With GGA-PBEsol, we obtain for Ca2Pd2Ag (Immm) a θ_D from the mean sound velocity of 246.4 K.
Calculations on LiLa3 (Pm-3m) with GGA-PBE yield a θ_D from the mean sound velocity of 135.2 K.
With GFN1-xTB (tight binding), we obtain for Cu3AgI4 (P-43m) a θ_D from the mean sound velocity of 175.8 K.
With GGA-PBEsol, we obtain for Ge2Si (I41/amd) a θ_D from the mean sound velocity of 415.8 K.